a free-standing (111) film of 3 cation layers cut from rhombohedral (R3) HfO2, indexed on a 5.1 × 5.1 × 5.1 Å cell, bare, faces named by its polarization as cut by r2SCAN+rVV10 (remark: not checked against measurements; the film left that phase as it relaxed, and what it became depends on the search) => excess stress per face along the cell's 7.13 Å edge (positive if tensile) 5.10 N/m, excess stress per face perpendicular to the cell's 7.13 Å edge (positive if tensile) 5.60 N/m, magnitude of the shear excess stress per face along the cell's 7.13 Å edge 0.43 N/m